Simulation summary

GdVO3 (space group Pnma), (001) surface
functional: r2SCAN
γ_surf: 1.58 J/m²